Simulation summary

Ta2Nb6AsP7 in Pm, neutral Ta-on-Nb antisite (site 2 of 6), 32-atom cell, from the pure elements
functional: SevenNet-0 (machine-learned potential)
formation energy E_f: 0.1 eV